{"compound": "SiHOC(CH3)(CHC(CH3)(O))(ads) on Rh(211)", "method": "rev-vdW-DF2", "remark": "a bond is so stretched that an adsorbate may be little more than its pieces; some starts fell apart, so it may be short-lived", "smallest bond length between O of the adsorbate and Rh of the surface [Å]": 2.11, "smallest bond length between C of the adsorbate and Rh of the surface [Å]": 2.17, "smallest bond length between Si of the adsorbate and Rh of the surface [Å]": 2.32, "smallest bond length between H of the adsorbate and Rh of the surface [Å]": 1.65, "longest C-C bond length in the adsorbate [Å]": 1.51, "max. C-O bond length (adsorbate) [Å]": 1.39}